Q: What does hybrid DFT (HSE06) give for Re2AlGaSi2 (P4mm)?
A: The atomic volume is 13.4 A^3/atom.

Task: estimate the PET-OMat-S (machine-learned potential) result for H6 Na1 Pr1 Ru1 (No. 129).
Answer: E<sub>form</sub> -0.47 eV atom⁻¹

Q: What does DFT (r2SCAN) give for Mn2 N1 (No. 58) (+2% (001) biaxial strain, out-of-plane dimension fixed)?
A: The mean nearest-neighbour distance is 1.966 Å, the shortest bond length from N to its first coordination sphere is 1.966 Å and the maximum distance from N to its first-shell neighbors is 2.024 Å.

Q: What does DFT (r2SCAN) give for Al1 As1 P1 Tl1 (No. 25)?
A: The atomic volume is 25.0 A^3/atom.